Computed values

diamond cubic silicon, interstitial Hf, charge +1, spin 3/2, about Td symmetry, nucleus: Si with 4 Si at 2.35 to 2.36 Å, 6.1 Å from the atom with the most spin, mean of 24 alike | DD-PBE0 on HSE06 geometries | site spin magnetisation (Voronoi-cell integration): 0.012 electrons